Computed values

| Crystal | Symmetry | Theory | Result |
|---|---|---|---|
| SrMg5Ni2 | Immm | r²SCAN | quadrupole coupling size (Ni) 1.72 MHz; highest NQR line (Ni) 0.873 MHz |
| orthorhombic Zr3RuCu | Cmcm | r²SCAN | quadrupole coupling size (Cu) 11.6 MHz; highest NQR line (Cu) 5.80 MHz |
| monoclinic BaGaAs | Cm | r2SCAN+rVV10 | hole mass (along b) 0.51 m_e; hole mass (along a) 0.54 m_e; hole mass (normal to the ab plane) 1.2 m_e |
| Pd9InAl2 | P4/mmm | r²SCAN | electrons per atom (filled shells, Pd 4d) 9.3; band centre from the Fermi level (filled shells, Pd 4d) -2.73 eV; electrons per atom (filled shells, In 5s) 1.1; band centre from the Fermi level (filled shells, In 5s) -5.89 eV; electrons per atom (filled shells, In 5p) 1.9; band centre from the Fermi level (filled shells, In 5p) -3.65 eV |
| monoclinic Sr2Pt2Ag | C2/c | r²SCAN | field gradient Vzz (Sr) 6.11 ×10²¹ V/m²; field gradient's asymmetry (Sr) 0.52; quadrupole coupling size (Sr) 45.1 MHz; highest NQR line (Sr) 7.35 MHz; field gradient Vzz (Ag) -11.6 ×10²¹ V/m²; field gradient's asymmetry (Ag) 0.24 |
| hexagonal RaSr2In6O12 | P-6 | r²SCAN | formation energy -2.2 eV per atom |
| Rb3Li2HgF9 | P-3m1 | r2SCAN shifted to the HSE06 gap | refractive index at 589 nm (across c) 2.18; refractive index at 589 nm (along c) 2.39 |
| monoclinic C6H12CaO12Zn | C2/c | r2SCAN+rVV10 | gap slope with pressure -6.4 meV/GPa; theoretical gap slope with log volume 0.19 eV; theoretical least direct gap slope with log volume 0.18 eV; hydrostatic bulk modulus 30.2 GPa |